Compound & Space group & Case & Method & Electronic DOS in a window of about ±0.4 eV centered on the Fermi energy [states/eV per atom] \\
\hline
Ti2Pt9Ge & P4/mmm, No. 123 & neutral antisite Ti on the Pt sublattice (site 2 of 4), 24-atom cell & HSE & 0.393 \\
LaCoBN & P4/nmm, No. 129 & - & HSE & 0.104 \\